* K₂AgVCl₆ (space group P3̄m1), neutral Cl vacancy, supercell of 30 atoms: DFT-HSE06 net magnetic moment of the simulation cell (spin only) 7 Bohr magnetons, largest single-site spin moment (m_max) 2.558 Bohr magnetons
* HfGeO4 (space group I41/amd), neutral O vacancy, 36-atom cell, from the pure elements: DFT-HSE06 defect formation energy 3.8 eV
* orthorhombic magnesium silicon nitride, Ir on the Si site, 1/8 substitution: optB88-vdW net magnetic moment of the simulation cell (spin only) 1 Bohr magnetons, largest single-site spin moment (m_max) 0.496 Bohr magnetons
* CrCo₅Ga₄ (space group P4/mmm): DFT-PBEsol formation energy per atom -0.2 eV atom⁻¹
* As₂S₂Se, P on the As site (site 2 of 2) in a sheet, 1/8 substitution: DFT-HSE06 (remark: doubtful) ionization potential (IP) 6.2 eV
* PdAuIn₂ (space group P4/mmm): DFT-PBEsol elastic modulus C13 110.7 GPa, elastic modulus C33 122.1 GPa, elastic modulus C44 27.50 GPa, Hill-averaged Poisson ratio 0.434, longitudinal sound velocity vl (polycrystalline) 3.355 km/s, polycrystalline transverse sound velocity 1.147 km/s
* FeCo3Si4 (space group R3), neutral Fe vacancy, 32-atom cell: HISS (remark: doubtful) net magnetic moment of the simulation cell (spin only) 10 Bohr magnetons
* Au₆InSn₃ (space group Cmc2₁): DFT-PBEsol wavenumber of the lowest-lying optical phonon at the Brillouin zone centre (negative if imaginary) 15.74 cm⁻¹